DFT results

With ωB97M-V/SMD//B3LYP-D4 with no outer waters, we obtain for aqueous [Co(C6H5O7)(H2O)3] (octahedral, singlet, ligand bound by 1 alcohol O and 2 carboxyl O, protonated at carboxyl O; ligand, in any protonation state: citrate) a Wiberg bond order from Co to the ligand's alcohol O of 0.53, a min. Wiberg BO for Co–O(carboxyl) of 0.44, a Co–O(ligand carboxyl) Wiberg bond order (max.) of 0.45, a min. Co–O(aqua) Wiberg bond order (WBO) of 0.24 and a greatest Co–O_w Wiberg index among the water ligands of 0.28.